r2SCAN+DMFT at 600 K with a fixed double counting gives O<sub>6</sub>Ru<sub>2</sub>W in P-42<sub>1</sub>m (double counting: fixed, bands: r2scan, kelvin: 600) a proportion of states on the magnetic ions at the poorer edge of the DMFT band gap, defined as 0 if the gap is absent or set by a broad band of 0.00 %.
r2SCAN, from the Fermi surface predicts that Fe3Si4B in I4/mcm has an average Drude plasma frequency of 2.27 eV.
HSE06 gives cubic antiperovskite AsMg<sub>3</sub>N a theoretical E<sub>g</sub> (direct) of 2.31 eV and a theoretical band gap in the presence of spin-orbit coupling of 2.23 eV.
r²SCAN predicts that Ba<sub>2</sub>Cu<sub>3</sub>O<sub>7</sub>Sr in Pmmm has a total magnetic moment per atom of 0.00 μ_B/atom.
r²SCAN gives double perovskite AlO<sub>6</sub>Sr<sub>2</sub>Ta in Fm-3m a V/N of 11.8 A^3/atom.
r²SCAN predicts that the GeSn(010) surface in P2<sub>1</sub>/m has a work function φ of 4.59 eV.
r2SCAN+U gives the (121) surface of LaMoO3 in Pnma an ionization potential of 4.31 eV.
r²SCAN predicts that GaO<sub>4</sub>P in Cmcm (treated as non-magnetic) has a density of 4.14 g/cm³ and a crystal binding energy relative to isolated atoms of 5.16 eV/atom. When GaO4P (trigonal, P3121) is measured, the density is 3.567 g/cm³.
r2SCAN+rVV10 predicts that AuSe<sub>3</sub>V in P-3m1 has a formation energy of -0.40 eV/atom.
r2SCAN+rVV10 gives KPPb in P6<sub>3</sub>mc a total magnetic moment per atom of 0.00 μ_B/atom.
r2SCAN+rVV10 predicts that As<sub>3</sub>InPd<sub>3</sub> in Pmn2<sub>1</sub> has a formation energy of -0.40 eV/atom.
r2SCAN+rVV10 predicts that alpha-O<sub>4</sub>SnW has a formation energy of -2.07 eV/atom. In the lab, O4SnW (phase not stated) shows a formation enthalpy of -1163 kJ/mol (298 K).
AMSET (on r2SCAN's bands) gives stannite-type Cu<sub>2</sub>MgS<sub>4</sub>Sn (light: sun, lifetime: 1, gap: HSE06, bands: semilocal) an electron mobility in the cell of 516.9 cm²/(V s) and a μ<sub>p</sub> in the cell of 41.5 cm²/(V s).
HSE06 gives Cd<sub>4</sub>Se<sub>3</sub>Te in Cm a theoretical band gap of 1.26 eV.
r²SCAN gives the (311) surface of Hf2Ta2HgSi in F222 a surface energy γ of 2.05 J/m^2.
r²SCAN gives B<sub>4</sub>MgO<sub>7</sub> in P6<sub>1</sub>22 a density of 3.25 g/cm³, an energy relative to competing phases of 31 meV/atom and a crystal binding energy relative to isolated atoms of 6.53 eV/atom.